DFT results

- cubic ordered ZnSe0.25S0.75 (space group P-43m), carbon interstitial (C(i)), atomically ordered alloy: HSE06 (remark: a lower state may be missing; this method missed its lab check on levels) photoluminescence linewidth at 300 K for recombination of a conduction-band electron with the defect in charge state +1 0.46 eV
- cubic ordered Mg0.25Zn0.75Se (space group P-43m), ruthenium interstitial (Ru(i)), atomically ordered alloy: DD-RSH-CAM (remark: a lower state may be missing; this method missed its lab check on levels) PL band width W(300 K) for hole capture by the 0 state 0.32 eV
- InAl3P4 (space group P-43m), Mn on In's site, an ordered alloy: HSE06 (remark: this method missed its lab check on levels) photoluminescence linewidth at 300 K for recombination of a conduction-band electron with the defect in charge state 0 0.29 eV
- tetragonal ordered In0.5Al0.5P (space group P-4m2), rhodium atom occupying an indium lattice site (Rh(In)): HSE06 PL band width W(300 K) for hole capture by the -1 state 0.25 eV
- tetragonal ordered AlSb0.5As0.5 (space group P-4m2), chromium atom occupying an aluminum lattice site (Cr(Al)), atomically ordered alloy: DD-RSH-CAM (remark: this method missed its lab check on levels) PL band width W(300 K) for hole capture by the -1 state 0.25 eV
- zinc-blende ZnS (space group F-43m), B on Zn's site: HSE06 (remark: a charge may not be stable; this method missed its lab check on levels) PL band width W(300 K) for hole capture by the 0 state 0.57 eV
- zinc-blende BN, calcium atom occupying a boron lattice site (Ca(B)): DD-RSH-CAM (remark: not converged with the cell's size; this method missed its lab check on levels) photoluminescence linewidth at 300 K for recombination of a conduction-band electron with the defect in charge state 0 0.72 eV
- MgZnSe2 (space group P-4m2), Cu on Mg's site, an ordered alloy: HSE06 (remark: this method missed its lab check on levels) photoluminescence linewidth at 300 K for recombination of a conduction-band electron with the defect in charge state 0 0.28 eV
- Ga3AlP4 (space group P-43m), Pd on Ga's site, an ordered alloy: DD-RSH-CAM photoluminescence linewidth at 300 K for recombination of a conduction-band electron with the defect in charge state 0 0.25 eV
- HfZrO4 (space group Cmmm), Rh on Hf's site: HSE06 photoluminescence linewidth at 300 K for recombination of a conduction-band electron with the defect in charge state 0 0.64 eV
- MgAl2O4 spinel, titanium interstitial (Ti(i)): HSE06 (remark: a lower state may be missing; this method missed its lab check on levels) PL band width W(300 K) for hole capture by the +2 state 0.85 eV
- orthorhombic ordered Mg0.5Zn0.5O (space group Pmc21), cadmium atom occupying a magnesium lattice site (Cd(Mg)), atomically ordered alloy: DD-RSH-CAM photoluminescence linewidth at 300 K for recombination of a conduction-band electron with the defect in charge state +1 0.67 eV